Computed values

HSE06-D3(BJ)//r²SCAN+rVV10 run on amorphous Si3N4 with 4.3 NH2 and 4.3 NH per nm², tricarbonyl(cycloheptatriene)molybdenum adsorbed on a full inhibitor layer of acetic acid (bound by AcOH + NH2* → C2H3O2* + NH3; 4.3 per nm²), 1.16 nm² cell (remark: not checked against measurements; one patch of a glass that a learned potential made; the slab has a lower form) finished: molecular adsorption energy (negative if bound) = -0.88 eV
ωB97M-V//r²SCAN+rVV10 run on amorphous SiO2 with 4.1×10¹⁴ OH/cm², tetrakis(tert-butoxo)hafnium adsorbed on a full inhibitor layer of acetic acid (bound by AcOH + OH* → C2H3O2* + H2O; 3.4 per nm²), 1.45 nm² cell (remark: not checked against measurements; one patch of a glass that a learned potential made; the slab has a lower form) finished: molecular adsorption energy (negative if bound) = -1.35 eV